First-principles data

the gas-phase dissociative electron attachment e⁻ + GaH2(AsH3) → GaH2⁻ + AsH3 by r2SCAN-D4//ωB97X-D3(BJ) (remark: not checked against measurements) -> minimum energy thermochemically required for the reaction at 0 K -0.66 eV
AlN(0001) surface terminated by NH<sub>2</sub> on three quarters of the top Al and by NH<sub>3</sub> on the remaining quarter, reaction Ru(PhEt)(Et-chd) → Ru(PhEt)* + Et-chd (Ru(PhEt)(Et-chd) = (1-ethyl-1,4-cyclohexadiene)(ethylbenzene)ruthenium), surface cell area 1.00 nm² by HSE06-D3(BJ)//r2SCAN+rVV10 (remark: r2SCAN+rVV10 missed its lab check on barriers; a lower path may exist; crowded by its periodic images; from a constrained structure, not a true saddle; the polar slab has an unscreened field) -> activation barrier relative to the adsorbed state 2.10 eV